r2SCAN with a full core hole predicts that an O atom (neighbours Ga at 1.85 Å (which has 4 O), Zn at 1.94 Å (4 O), Zn at 1.99 Å (4 O); 2.36 Å from the defect) at an O vacancy (charge +2; the missing O was bonded to 1 Ga and 2 Zn; nearest metals Zn at 2.0 Å, Zn at 2.7 Å, Ga at 2.7 Å, Zn at 2.8 Å and Zn at 3.0 Å) in amorphous Ga-Zn oxide (Ga:Zn = 1:5) (1 eV broadening, energy scale calibrated to ZnO's measured peak) (remark: such values missed their lab check; a learned potential made the glass; includes a lasting rearrangement of the glass) has an onset energy of the oxygen K-edge NEXAFS spectrum at the 0.25 Mb level of 531.66 eV, an O K-edge XAS centroid (528–548 eV) of 538.74 eV, a photon energy of the 1st of 3 absorption maxima at the oxygen K edge of 533.2 eV, a position of the 2nd of 3 oxygen K-edge absorption peaks of 536.6 eV and a position of the 3rd of 3 oxygen K-edge X-ray absorption peaks of 540.9 eV.
PBEsol on r2SCAN geometries gives Mo migration by the vacancy mechanism in TiSi2 [Cmcm] (on Ti's site, paired with a vacancy of Ti, axes a < c < b) (remark: not checked against measurements) a solute–vacancy binding energy (positive = attractive) of 0.26 eV.
r2SCAN+rVV10//rev-vdW-DF2 gives the step in which adsorbed cyclo[CH2CH2CH2CH2CH2] gives up H to the Al-terminated ZrAl3(110) surface of the D0_23 phase, leaving cyclo[CH2CH2CH2CH2CH]* (remark: the same calculation in rev-vdW-DF2 missed its lab check) a reaction barrier measured from the adsorbed reactant of 1.29 eV and a transition-state energy relative to the gas-phase reactant of 0.91 eV.
ωB97M-V//ωB97X-D3(BJ) predicts that the gas-phase protolysis V(N(CH3)2)4 + N2H4 → V(N(CH3)2)3(NH2NH) + HN(CH3)2 (remark: this method missed its lab check on transition metals' reaction enthalpies) has an enthalpy change from reactants to products at 298 K of 0.9 kJ/mol, a Gibbs free energy change for the reaction at 100 °C and 1 bar of -4.0 kJ/mol, a Gibbs free energy change for the reaction at 200 °C and 1 bar of -5.8 kJ/mol, a Gibbs free energy change for the reaction at 300 °C and 1 bar of -7.7 kJ/mol and a Gibbs free energy change for the reaction at 400 °C and 1 bar of -9.8 kJ/mol.